{"compound": "5-atom Al cluster on hydroxylated monoclinic HfO2(-111), with 2.3 terminal OH and 2.3 bridging OH per nm²", "method": "r2SCAN+rVV10", "remark": "this method missed its lab check; reactions weren't searched for, so a lower one may exist", "energy of a surface-bond-breaking form relative to the ground-state intact form [eV]": 0.05}